Computed values

Formula	Method	Work of separation [J/m^2]	Shortest interatomic distance across the interface [angstrom]	Dipole potential step across the interface [eV]
tungsten disulfide (0001) covered by ZnPtF$_6$(01-12)	r²SCAN+rVV10	0.225	2.80	1.16